When CdHg₄Se₃STe (C222₁) is calculated with HSE06, the volume is 30 Å³ per atom. When InBP₂ (P3m1) is calculated with r2SCAN, the volume is 18 Å³ per atom. We ran r2SCAN on SnMg7S6Se2 (P3m1) and found that its volume is 25 Å³ per atom. We ran r2SCAN on Ta₆PdSn (P3) and found that its volume is 18 Å³ per atom. When Pb₆CdSnSe₈ (P2/m) (under uniaxial strain of -1% in the [100] direction) is calculated with PET-OMAD-S (machine-learned potential), the volume is 27 Å³ per atom. We ran r2SCAN+rVV10 on CoFe₇ (Fm3̄m) and found that its volume is 12 Å³ per atom. We ran PET-OMat-S (machine-learned potential) on CsCoS₂ (Immm) (remark: doubtful: it relaxed to a cell whose proportions differ from the given one's by over 8%) and found that its volume is 29 Å³ per atom. When Mo₃S₄Se₂ (Cm) (+1.5% (001) biaxial strain) is calculated with r2SCAN+D3(BJ), the volume is 19 Å³ per atom. When FeCo₂Ge (P4/mmm) (-1.6% (001) biaxial strain) is calculated with PBEsol, the volume is 11 Å³ per atom. We ran HSE06 on In₅AlAs₂P₄ (P1) (-0.5% (010) biaxial strain) and found that its volume is 25 Å³ per atom. We ran r2SCAN on Cd₃ZnS₄ (R3̄m) and found that its volume is 19 Å³ per atom. We ran MACE-MPA-0+D3(BJ) (machine-learned potential) on Cd2Sn2PSb3 (C2) (+1.2% biaxial strain in the (001) plane) and found that its volume is 32 Å³ per atom. When LuNiGa₅ (P4/mmm) is calculated with optB86b-vdW, the volume is 17 Å³ per atom. When Hf2VS6 (R-3) (-1.5% biaxial strain in the (0001) plane) is calculated with rev-vdW-DF2, the volume is 20 Å³ per atom. We ran PBEsol on TaMo6Cr (Cm) and found that its volume is 15 Å³ per atom. When ZnGa₂SnO₆ (R3) is calculated with PBEsol, the volume is 11 Å³ per atom. We ran PET-OMAD-S (machine-learned potential) on Pb₂Ge₃C (Cm) (pressure: 2 GPa) and found that its volume is 23 Å³ per atom. When Ge2Si11C (Imm2) is calculated with GFN1-xTB (tight binding), the volume is 20 Å³ per atom. When MnZnS₂ (P3m1) (ferromagnetic (101̄1) planes stacked antiferromagnetically) is calculated with r2SCAN, the volume is 21 Å³ per atom. We ran PBEsol on Ir₂Rh₄Al₃Ga₃ (Pmmm) (under uniaxial strain of +0.8% in the [100] direction) and found that its volume is 13 Å³ per atom. When MnCoCdSi (P4mm) is calculated with PET-OMat-S (machine-learned potential), the volume is 13 Å³ per atom. We ran SevenNet-0 (machine-learned potential) on NbMoRuCo (F4̄3m) (under uniaxial strain of +1.2% in the [111] direction) and found that its volume is 15 Å³ per atom. We ran r2SCAN+D3(BJ) on HfS2Br2 (C2/m) (+1.5% biaxial strain in the (001) plane) and found that its volume is 26 Å³ per atom. We ran PBEsol on Mg₂AsN₃ (Cmc2₁) and found that its volume is 12 Å³ per atom.